Simulation summary

[r2SCAN+rVV10 with HSE06 band edges] I4/mcm Ba3TiS5(001) on F-43m ScNiBi(100): valence band offset (film relative to the substrate) = -2.45 eV, conduction band offset (film relative to the substrate) = -0.45 eV
[HSE06] I-42d CuInS2(110) on P-4m2 Ga2AsP(112) [zincblende (110)], fit 2 (remark: not checked against measurements): valence band offset (film relative to the substrate) = -0.30 eV, conduction band offset (film relative to the substrate) = -0.87 eV